Within LDA, the (010) surface of orthorhombic Zr4Co intermetallic (Ibam, No. 72) (18.9 Å film) is found to have a density of electronic states g(E) within roughly 0.2 eV on either side of the Fermi level of 1.321 states/eV per atom.
rhombohedral Sc2PTe2 (R-3m, No. 166) was studied in vdW-DF-C09 (remark: doubtful: it includes the strain energy of another functional's geometry), where its formation energy from the elements equals -1.2 eV atom⁻¹.
Within HSE06, the (110) surface of tetragonal Sr5MgIn4 intermetallic (P4/mmm, No. 123) (11.4 Å film) (remark: doubtful) is found to have a density of electronic states g(E) within roughly 0.2 eV on either side of the Fermi level of 0.537 states/eV per atom.
Within PBEsol, hexagonal MgSc2N (magnesium scandium nitride) (P63/mmc, No. 194) is found to have a formation energy from the elements of -1.0 eV atom⁻¹.
Within HSE06, tetragonal ordered MgSe0.5Te0.5 (I-42d, No. 122) is found to have a calculated energy band gap of 3.2 eV.
Within HISS, a neutral missing Mg atom in tetragonal Mg2PdZn5 intermetallic (I4/mmm, No. 139) (32-atom cell) is found to have a density of electronic states g(E) within roughly 0.4 eV on either side of the Fermi level of 0.244 states/eV per atom.
Within PBEsol, orthorhombic Mg2AgGaSe2S2 (Fmm2, No. 42) is found to have a formation energy from the elements of -0.9 eV atom⁻¹.
The neutral Te self-interstitial in rhombohedral Hf4InTe8 (hafnium indium telluride) (R-3m, No. 166) (52-atom cell) was studied in LDA, where its density of electronic states g(E) within roughly 0.4 eV on either side of the Fermi level equals 0.376 states/eV per atom.
Within HSE12+SOC, tetragonal OsAl2B2 (osmium aluminum boride) (P4/mbm, No. 127) is found to have a density of electronic states g(E) within roughly 0.4 eV on either side of the Fermi level of 0.128 states/eV per atom.
Within HSE06, tetragonal Cs2YbBr4 (cesium ytterbium bromide) (I4/mmm, No. 139) (remark: 4f levels left out) is found to have a calculated energy band gap of 5.5 eV.
The (100) surface of orthorhombic SrZnGa2Sn intermetallic (Imm2, No. 44) (4.5 Å film) was studied in HISS, where its calculated energy band gap equals 0.0 eV.
Within rVV10, an atomically thin sheet of monoclinic SnPtO4 (tin platinum oxide) (C2/m, No. 12) (2 layers) is found to have an energy of cleavage of 0.6 J/m^2.
Within HSE06, an orthorhombic ordered Hg0.4Zn0.6Se(100) slab (Imm2, No. 44) (8.2 Å film) is found to have a specific surface energy of 0.2 J/m^2.
Within r2SCAN, the (100) surface of tetragonal SrNbO3 (strontium niobium oxide) (I4/mcm, No. 140) (5.7 Å film) is found to have a work function of 2.8 eV.
Within HISS, trigonal NiAuIn2 intermetallic (P-3m1, No. 164) is found to have a density of electronic states g(E) within roughly 0.2 eV on either side of the Fermi level of 0.310 states/eV per atom and an avg. Fermi velocity vF of 11.88 10⁵ m/s.
Within r2SCAN+rVV10, a Pb-for-Sb substitution in monoclinic SbAs3Te6 (P21/m, No. 11) (1 in 4) (remark: doubtful: it includes the strain energy of another functional's geometry) is found to have a ΔE_sub of -0.3 eV.
The (10-10) surface of hexagonal Ca3AuSn3Ge2 (calcium gold tin germanide) (P-62m, No. 189) (6.5 Å film) was studied in PBEsol, where its specific surface energy equals 0.6 J/m^2.
A Mn-for-Sc substitution in orthorhombic ScFe2CP (Cmcm, No. 63) (1 in 6) was studied in r2SCAN (remark: doubtful: the cells may be in different spin or electronic states, so their differences needn't come from the stated change), where its unit-cell parameter a equals 3.471 angstrom, its lattice parameter b equals 10.38 angstrom, its cell length c equals 6.478 angstrom, its mean dopant-site bond length (CN = 4) equals 2.342 angstrom and its volume change per atom equals 1.445 %.
A Sb-for-Bi substitution (11-fold site) in a sheet of CuBi intermetallic (1 in 16) was studied in optB88-vdW (remark: doubtful), where its density of electronic states g(E) within roughly 0.4 eV on either side of the Fermi level equals 0.340 states/eV per atom.
The (100) surface of ScGeO (P4/nmm) (7.4 Å film) was studied in r2SCAN, where its density of electronic states g(E) within roughly 0.2 eV on either side of the Fermi level equals 0.293 states/eV per atom.
The (110) surface of tetragonal RhSn4 intermetallic (I41/acd, No. 142) (4.4 Å film) was studied in r2SCAN+D3(BJ)-ATM, where its work function equals 4.4 eV.
Within MACE-MPA-0 (machine-learned potential), tetragonal Mn4FeAl5 intermetallic (P4/mmm, No. 123) (remark: without LO-TO splitting) is found to have a highest optical phonon frequency at Γ of 329 cm-1.
Within MS-PBEl, a neutral Bi vacancy in Ba5Bi2P (P-1) (32-atom cell) is found to have a density of electronic states g(E) within roughly 0.4 eV on either side of the Fermi level of 0.636 states/eV per atom.
Within r2SCAN+D3(BJ)-ATM+SOC, the (100) surface of tetragonal HfPdCuSi2 (hafnium palladium copper silicide) (I-4m2, No. 119) (5.6 Å film) (remark: doubtful: it includes the strain energy of another functional's geometry) is found to have a specific surface energy of 2.2 J/m^2.